[r²SCAN] Al₄CO₄ (space group Cmc2₁): longest center-to-vertex distance in the C coordination polyhedron = 1.955 angstrom
[r²SCAN] Ti₂V₃C₄ (space group C2/m), P = 4 GPa: longest center-to-vertex distance in the C coordination polyhedron = 2.133 angstrom, volume change = -1.625 %
[r2SCAN+D3(BJ)] C₄N₆ (space group Cmce), P = 4 GPa: longest center-to-vertex distance in the C coordination polyhedron = 1.419 angstrom, volume change = -17.26 %
[r²SCAN] SiC (space group Imm2), P = 15 GPa: longest center-to-vertex distance in the C coordination polyhedron = 1.585 angstrom, volume change = -6.236 %
[r²SCAN] Nb₆C₂ON₃ (space group Cm), -1.2% (001) biaxial strain: longest center-to-vertex distance in the C coordination polyhedron = 2.185 angstrom, out-of-plane strain normal to (001) = 0.883 %
[r²SCAN] Sn₅GeSi₃C (space group Cm), P = 1.5 GPa: longest center-to-vertex distance in the C coordination polyhedron = 2.349 angstrom, volume change = -2.105 %
[r2SCAN+D3(BJ)] C₆N₄ (space group P2₁/c), P = 0.5 GPa: longest center-to-vertex distance in the C coordination polyhedron = 1.417 angstrom, volume change = -4.320 %
[r2SCAN+rVV10] HgCN₂ (space group P2₁/c), -1.5% (010) biaxial strain: longest center-to-vertex distance in the C coordination polyhedron = 1.277 angstrom, out-of-plane strain normal to (010) = 1.233 %
[r2SCAN+D3(BJ)] CH₅NO₂ (space group Pc), P = 2 GPa: longest center-to-vertex distance in the C coordination polyhedron = 1.106 angstrom, volume change = -9.013 %
[HSE06] Rb₂CuAuC₄ (space group Pmmm), P = 1 GPa: longest center-to-vertex distance in the C coordination polyhedron = 1.239 angstrom, volume change = -6.029 %
[HSE06] CN (space group Pnnm): longest center-to-vertex distance in the C coordination polyhedron = 1.583 angstrom
[HSE06+D3] C3IN (space group P21/m), at 3 GPa: longest center-to-vertex distance in the C coordination polyhedron = 1.350 angstrom, volume change = -22.09 %